Crystal, System, Theory, Remark, Result
amorphous oxide of Ga and Zn in the atomic ratio 1:5, H on metal at an O vacancy holding two H (charge 0), HSE06 on r2SCAN geometries, "such values missed their lab check, which had only other elements; a learned potential made the glass; most sites include a lasting rearrangement of the glass", "size of the quadrupole coupling C_Q of ²H, mean over the 4 sites where it's bonded to 3 Zn 0.050 MHz"
"In-Ga-Zn oxide (amorphous, 2:1:3 metal atomic ratio)", H on metal at an O vacancy holding two H (charge 0), HSE06 on r2SCAN geometries, "such values missed their lab check, which had only other elements; a learned potential made the glass", "²H C_Q magnitude (mean of 14 sites) 0.060 MHz; lowest absolute value of C_Q(²H) across 14 sites 0.034 MHz; magnitude of the ²H NQCC C_Q, highest of 14 sites 0.091 MHz; 1σ scatter of absolute ²H C_Q values over 14 sites 0.016 MHz; size of the quadrupole coupling C_Q of ²H, mean over the 4 sites where it's bonded to 2 In 0.048 MHz; mean magnitude of the nuclear quadrupole coupling constant C_Q of ²H over the 3 sites bonded to 1 In and 1 Zn 0.055 MHz"